DFT results

We ran LAK on r2SCAN geometries on an O atom (bonded to 2 Ga and 1 Zn at 1.81 to 2.00 Å) in gallium zinc oxide (amorphous, 2 Ga per 1 Zn) (no defects, quench #2) (remark: such values missed their lab check; a learned potential made the glass; the sign means little, as η is near 1) and found that its ¹⁷O quadrupolar coupling constant C_Q is -3.25 MHz.

We ran r2SCAN+rVV10 on butanethiol adsorbed on α-cristobalite SiO2(101) at a coverage of 4.9 Cl nm⁻² (slab cell with a surface area of 1.63 nm²) and found that its shortest S–Cl distance between the molecule and the surface (S in the molecule, Cl in the surface) is 3.44 Å and its sum of the Bader net atomic charges over the adsorbed molecule is 0.00 e.

We ran rev-vdW-DF2 on CH3CNHCH_ads on ruthenium (0001) and found that its net adsorbate charge (Bader partitioning of the electron density) is -0.31 e, its work function shift on adsorption at 1 adsorbate per 1.02 nm² is -1.06 eV and its highest harmonic vibrational frequency of the adsorbate is 3318 1/cm.

When a S substitutional on N in rock salt ZrN is calculated with RPBE (remark: not checked against measurements), the relaxation volume is 11.7 Å3, the slope of the defect formation energy versus biaxial strain in the (001) plane (tensile positive) is -271 meV/% and the ∂E_form/∂ε for [100] uniaxial loading with free lateral relaxation, tensile strain positive is -111 meV/%.

When a C atom (in C5H3F6O2; bonded to 3 F and C; one of 2 alike) of reacted hexafluoroacetylacetone (enol) (turned into C5H3F6O2 (with H from the slab, on Si)) on Si(100)-(2×1), with one H on each dimer atom (coverage 0.85 per nm²) is calculated with r2SCAN ΔSCF on r2SCAN+rVV10 geometries (remark: its lab check passed, but had no case like this; other products may be lower), the C 1s XPS peak position on a binding-energy scale zeroed at the adsorbate-free surface's vacuum level and calibrated with one measured line is 297.01 eV.

When an O atom (bonded to 2 In and 2 Zn; 3.29 Å from the defect) at an O vacancy holding one H (charge -1; as H on metal; the missing O was bonded to 1 In and 3 Zn; nearest metals Ga at 1.5 Å, In at 1.8 Å, Zn at 2.5 Å, Zn at 2.6 Å and Zn at 3.3 Å) in amorphous oxide with a metal composition of In:Ga:Zn = 1:1:4 is calculated with HSE06 on r2SCAN geometries (remark: such values missed their lab check; a learned potential made the glass; metals trap two of the electrons, and in HSE06 such forms are almost never as stable as charge +1), the ¹⁷O quadrupolar coupling constant C_Q is -2.23 MHz.

We ran r2SCAN with HSE06 band edges on a Sc substitutional on Ga in GaInZnO4 (space group No. 160) (each chemical potential set to the energy per atom of the pure element) (remark: not checked against measurements) and found that its formation energy (EF = Eg/2) is -3.87 eV and its thermodynamically stable charge state at EF = E_VBM + Eg/2 is 0.00 e.

We ran r2SCAN-D4/SMD//B3LYP-D4 with no outer waters on the aqueous conversion of [InCl2(H2O)4]⁺ (octahedral, singlet) to [InCl2(H2O)3]⁺ (trigonal bipyramidal, singlet) (balanced by liquid water) (remark: not checked against measurements) and found that its standard Gibbs energy change (ΔG°, 25 °C) is 25.8 kJ mol⁻¹.

When the aqueous conversion of [CeF2(OH)(H2O)2] (distorted trigonal bipyramidal, doublet) to [CeF2(OH)(H2O)] (tetrahedral, doublet) (balancing H2O in the liquid state) is calculated with r2SCAN-D4/SMD//B3LYP-D4 with no outer waters (remark: not checked against measurements; Ce's f orbital was held fixed, which can move it by several kJ/mol), the standard Gibbs energy change (ΔG°, 25 °C) is 2.9 kJ mol⁻¹.

When a free pair of neutral selenium and iridium atoms (lowest potential curve found, separated-atom asymptote set to zero) is calculated with scalar-relativistic LDA (remark: not checked against measurements; lacks spin-orbit coupling, which matters here), the interaction energy ΔE_int at 1.8 Å is -2.926 eV and the interaction energy ΔE_int at 2 Å is -5.172 eV.

When the reaction Ta(N(CH3)2)2(NH2)* → Ta(N(CH3)2)(NH2)* + N(CH3)2* on N-terminated ε-TaN(10-11) is calculated with rev-vdW-DF2 (remark: this method missed its lab check), the forward activation barrier from the adsorbed reactant is 0.65 eV.

We ran B3LYP-D4/C-PCM with 12 explicit outer waters on [Cu(CH2N5)(OH)]− in water (linear, singlet, ligand bound by 1 ring N; ligand, in any protonation state: 5-aminotetrazolate) and found that its mean coordination bond length ⟨Cu–N(ring)⟩ is 1.879 Å, its mean Cu–OH bond distance is 1.855 Å, its number of hydrogen bonds accepted from the solute by outer-shell water molecules is 2 and its total number of HBs accepted from the outer solvating waters is 6.

When an O atom (neighbours Ga at 1.84 Å (which has 3 O), Ga at 1.87 Å (5 O), In at 2.10 Å (6 O); 3.12 Å from the defect) at an O vacancy (charge +1; the missing O was bonded to 1 In and 2 Ga; nearest metals Ga at 1.8 Å, Ga at 2.0 Å, In at 2.3 Å, Ga at 3.4 Å and Zn at 3.6 Å) in amorphous oxide with a metal composition of In:Ga:Zn = 2:3:1 is calculated with DFT-r2SCAN (remark: not checked against measurements; a learned potential made the glass; this form is never the stable one in HSE06), the ¹⁷O isotropic hyperfine coupling constant is -47.3 MHz, the principal value of A(¹⁷O) with the smallest magnitude is -38.9 MHz, the intermediate-magnitude principal value of the ¹⁷O hyperfine tensor is -39.3 MHz and the principal ¹⁷O hyperfine coupling constant of largest magnitude is -63.7 MHz.

We ran RPBE//r2SCAN+rVV10 on the etch step (*Ge)2(*GeCl)GeCl + HCl(g) → (*Ge)(*GeCl)GeCl2 + *GeH (HCl breaking the Ge-Ge back bond) on Ge(100)-(2×1):Cl with one Cl on each dimer atom (A = 1.28 nm² per surface cell) (remark: not checked against measurements) and found that its adsorption energy E_ads prior to reaction, with negative values for exothermic adsorption is 0.07 eV and its ΔE from the separated reactants to the product is 1.07 eV.

When interstitial N paired with Ti substituting for Cu in Cu (space group No. 225) (supercell of 108 sites, pair distance 1.83 Å, 4 shared host neighbours, N with 5 neighbouring Cu) is calculated with DFT-r2SCAN, the change in relaxation volume upon pair formation is 0.0 Å3, the maximum host-atom displacement is 0.17 Å, the QTAIM atomic charge q(Ti) is 1.49 e, the shortest Ti-Cu interatomic distance is 2.54 Å, the off-center displacement of Ti is 0.09 Å and the QTAIM atomic charge q(N) is -1.31 e.

When pyridine adsorbed on amorphous MoO3 with 4.1 OH/nm² (model of the native oxide on Mo) (slab cell with a surface area of 1.46 nm²) is calculated with optB88-vdW//r2SCAN+rVV10 (remark: not checked against measurements; one patch of a glass that a learned potential made), the molecular adsorption energy, E(surface + molecule) − E(surface) − E(molecule) is -0.99 eV.